Computed values

the reaction Ti(CH3CH(CH2)CH3)Br3* → TiBr3* + CH3CH(CH2)CH3* on Al-terminated Al3Ti(110) by optB88-vdW//rev-vdW-DF2 (remark: this method puts whole depositions too far uphill; the program warned about an electronic state) -> ΔE_rxn (species adsorbed separately) 0.12 eV
reaction Ru(CH2CHCH2)2(cod)* + H* → Ru(CH2CHCH2)(cod)* + CH3CHCH2* on Ru(0001), cod: 1,5-cyclooctadiene by RPBE//rev-vdW-DF2 (remark: this method puts whole depositions too far uphill) -> ΔE_rxn (species adsorbed separately) -1.20 eV
the reaction SiF4* → SiF3* + F* on Ni-terminated δ-Ni2Si(100) (axes b < a < c) by optB88-vdW//rev-vdW-DF2 (remark: not checked against measurements) -> ΔE_rxn (species adsorbed separately) -0.16 eV
reaction of adsorbed Zn(C2H5) with adsorbed MoO2F2 to form adsorbed Zn(C2H5)F and MoO2F on Mo(110) by optB88-vdW//rev-vdW-DF2 (remark: this method puts whole depositions too far uphill) -> ΔE_rxn (species adsorbed separately) 0.21 eV
fluorinated monoclinic HfO2(-111), with 18.3 F per nm², ligand transfer F* + AlCl(CH3)2 → Cl* + AlF(CH3)2, which hands Cl to a top Hf atom (originally bonded to 5 F and 3 O; already with 1 Cl in place of as many F), 1.31 nm² cell by ωB97M-V//r2SCAN+rVV10 (remark: not checked against measurements; the ligand ends on another atom; the starting surface has a lower form; the surface is metastable, as it has a lower form) -> reaction energy at infinite separation of both reactants and products 0.09 eV, energy of the desorbed gaseous product relative to its adsorbed state 1.01 eV
amorphous InGaZnO4 with 6.9 OH/nm², reaction SiMe3(NMe2) → SiMe3* + NMe2* (SiMe3(NMe2) = (dimethylamino)trimethylsilane), supercell area of 1.16 nm² by r2SCAN+rVV10 (remark: not checked against measurements; one patch of a glass that a learned potential made; the slab has a lower form) -> adsorbed-product state energy with respect to the isolated reactants -1.54 eV
the reaction CH2CHN* → CHCHN* + H* on Al/Ni-terminated NiAl(110) by rev-vdW-DF2 (remark: not checked against measurements) -> ΔE_rxn (species adsorbed separately) 0.22 eV
bare TiN(100), reaction MoO2Cl2 → MoO2Cl* + Cl* at a full inhibitor layer of butanal (bound by butanal → C4H7O* + ½ H2; 5.6 per nm²), 1.78 nm² cell by r2SCAN+rVV10 (remark: not checked against measurements) -> adsorbed-product state energy with respect to the isolated reactants -1.00 eV
surface decomposition of RuHCl(CO)3* to RuCl(CO)3* + H* on the Al termination of RuAl(100) by rev-vdW-DF2 (remark: this method puts whole depositions too far uphill) -> ΔE_rxn (species adsorbed separately) -0.08 eV
conversion of the ring species cyclo[CH(SiH3)CHCHCHCH]* to cyclo[CH(SiH2)CHCHCHCH]* with release of H* onto Ni/Si-terminated NiSi(111) by optB88-vdW//rev-vdW-DF2 (remark: not checked against measurements) -> ΔE_rxn (species adsorbed separately) -0.80 eV
the reaction Si3H8* + Cl* → SiH3SiH2SiH2* + HCl* on Si-terminated MnP-type RhSi(011) (axes b < a < c) by rev-vdW-DF2 (remark: not checked against measurements) -> ΔE_rxn (species adsorbed separately) 0.13 eV
amorphous TiO2 with 4.1 OH per nm², reaction Ru(dmbd)(CO)3 → Ru(dmbd)(CO)2* + CO (Ru(dmbd)(CO)3 = tricarbonyl(2,3-dimethylbutadiene)ruthenium), 1.46 nm² cell by rev-vdW-DF2//r2SCAN+rVV10 (remark: not checked against measurements; one patch of a glass that a learned potential made) -> adsorbed-product state energy with respect to the isolated reactants 0.53 eV, reaction energy including product desorption, relative to the separated reactants 0.76 eV, energy cost of desorbing the volatile by-product 0.23 eV
AlH(CH3)2Cl* + TiCl3* ⟶ Ti(CH3)Cl3* + AlH(CH3)Cl* step at the Al-terminated γ-TiAl (110) slab by RPBE//rev-vdW-DF2 (remark: this method puts whole depositions too far uphill; a bond is so stretched that an adsorbate may be little more than its pieces; may include the slab's own magnetism) -> ΔE_rxn (species adsorbed separately) -0.43 eV
clean (110) surface of tungsten, reaction MoOCl4 → MoOCl3* + Cl* at a full inhibitor layer of acetic acid (bound by AcOH → C2H3O2* + ½ H2; 7.4 per nm²), supercell area of 1.48 nm² by optB88-vdW//r2SCAN+rVV10 (remark: not checked against measurements; the inhibitors move aside, over an unknown barrier) -> adsorbed-product state energy with respect to the isolated reactants -0.92 eV
Si(001)-(2×1) with all other surface sites capped by H, reaction BH3(g) → BH2* + H* (dissociative adsorption; BH2 goes to the Ge atom and H to the Si atom) at the two atoms of one dimer (bare Si and bare Ge), surface supercell of 2.36 nm² by ωB97M-V//r2SCAN+rVV10 (remark: not checked against measurements; other bonds change too) -> product energy referenced to the separated reactants -2.09 eV
clean Si(001)-(2×1) apart from the reaction site, reaction Si2H5* → SiH(SiH3)* + H* (decomposition of an adsorbed fragment; the group's H moves to a surface Si atom that is two bonds from its site, and its Si atom bonds to a surface Si atom that is two bonds from its site) at the two atoms of one dimer (Si-Si2H5 and Si-H), surface supercell of 2.36 nm² by HSE06-D3(BJ)//r2SCAN+rVV10 (remark: not checked against measurements; a bare dimer is flat rather than buckled in some state; its electronic state is in doubt; other bonds change too) -> energy of reaction -0.52 eV